{"formula": "sinoite (disilicon dinitride oxide)", "case": "F replacing O adjacent to N on the O site (F_O–N_O), most favourable atomic arrangement for each defect charge", "xc": "DFT-HSE06", "remark": "not checked against measurements", "lowest eigenvalue of the elastic dipole tensor in charge state 0 (positive for lattice expansion) [eV]": 1.3, "middle principal value of the elastic dipole tensor P_ij at q = 0 (positive = expands the crystal) [eV]": 3.1, "largest principal value of the elastic dipole tensor in charge state 0 (positive for lattice expansion) [eV]": 5.5}
{"formula": "α-Al2O3", "sg": "R-3c", "case": "F on O's site next to Y on Al's site, in its lowest form at each charge", "xc": "DFT-r2SCAN", "remark": "not checked against measurements", "lowest principal elastic dipole moment at charge -1 and E_F = E_v (positive sign: defect expands the lattice) [eV]": 12.4, "elastic dipole P_mid (intermediate eigenvalue, positive for outward expansion of the crystal), charge -1, E_F = VBM [eV]": 34.4, "largest principal value of the elastic dipole tensor in charge state -1 with the Fermi level at the VBM (positive for lattice expansion) [eV]": 44.3}
{"formula": "aluminium nitride", "case": "Ca replacing Al adjacent to Hf replacing Al (Ca_Al–Hf_Al), most favourable atomic arrangement for each defect charge", "xc": "DFT-r2SCAN", "remark": "not checked against measurements", "lowest principal elastic dipole moment at charge +1 and E_F = E_v (positive sign: defect expands the lattice) [eV]": 24.0, "elastic dipole P_mid (intermediate eigenvalue, positive for outward expansion of the crystal), charge +1, E_F = VBM [eV]": 24.6, "largest principal value of the elastic dipole tensor in charge state +1 with the Fermi level at the VBM (positive for lattice expansion) [eV]": 28.3}
{"formula": "gallium mononitride", "case": "F replacing N adjacent to Mg replacing Ga (F_N–Mg_Ga), most favourable atomic arrangement for each defect charge", "xc": "DFT-r2SCAN", "remark": "not checked against measurements", "lowest principal elastic dipole moment at charge +1 and E_F = E_v (positive sign: defect expands the lattice) [eV]": 6.3, "elastic dipole P_mid (intermediate eigenvalue, positive for outward expansion of the crystal), charge +1, E_F = VBM [eV]": 9.7, "largest principal value of the elastic dipole tensor in charge state +1 with the Fermi level at the VBM (positive for lattice expansion) [eV]": 10.9}